Formula, Symmetry, System, Theory, Remark, Relative change in theoretical tensile strength σth vs. the pure host [%]
AlN, P63mc, "ordered alloy with O on 1 of 8 N sites, wurtzite structure, neutral Al8N7O cell of symmetry P1, in tension along [0001], other stresses relaxed", GGA-PBEsol, "not checked against measurements; may be of another magnetic state; the cell distorts with no load, and only one orientation of that was followed; a metastable form, as the cell has a lower one with no load; earlier instabilities weren't tested", -32.0